Simulation summary

methylated a-SiO2 slab modeling SiOCH, bearing 2.8 Si-CH3 groups and 1.4 OH groups per nm², reaction Ru(tmm)(CO)3 → Ru(tmm)(CO)2* + CO (Ru(tmm)(CO)3 = tricarbonyl(trimethylenemethane)ruthenium) at a full inhibitor layer of 1,3-dimethylimidazol-2-ylidene (bound by IMe + H* → C5H9N2*; 0.7 per nm²), 1.45 nm² cell | rev-vdW-DF2//r2SCAN+rVV10 (remark: not checked against measurements; an unconfirmed saddle; one patch of a glass that a learned potential made; the slab may have a lower form) | transition-state level, with the zero of energy at the separated reactants: 1.17 eV | activation barrier relative to the adsorbed state: 1.64 eV | ETS(inhibited) − ETS(uninhibited), each at its best site: -0.04 eV